DFT results

Within HSE06 with 15% exact exchange, PdNi$_{2}$Cs$_{2}$S$_{4}$ in Fmmm, #69 (share: 15) is found to have an E$_{g}$ (HSE06, α = 15%) of 1.78 eV.